A Ga atom (neighbours O at 1.79, 1.88 and 1.89 Å; nearest metal Zn at 2.99 Å; 1.79 Å from the defect) with the most spin in its sphere at an O vacancy (charge +1; the missing O was bonded to 2 Ga and 2 Zn; nearest metals Ga at 1.8 Å, Zn at 2.0 Å, Zn at 2.3 Å, Ga at 2.4 Å and Ga at 3.6 Å) in amorphous InGaZnO₄ generated with a cooling rate of 3 K/ps was studied in HSE06 on r²SCAN geometries (remark: not checked against measurements; a learned potential made the glass; this method's Ga and In couplings were 30 to 70% too small in two measured radicals; the isotropic part lacks core polarization; this form is never the stable one in HSE06), where its isotropic component of the ⁶⁹Ga hyperfine coupling tensor equals 1351 MHz, its principal ⁶⁹Ga hyperfine coupling constant of smallest magnitude equals 1286 MHz, its intermediate-magnitude principal value of the ⁶⁹Ga hyperfine tensor equals 1289 MHz and its largest-magnitude principal component of the gallium-69 hyperfine interaction equals 1477 MHz.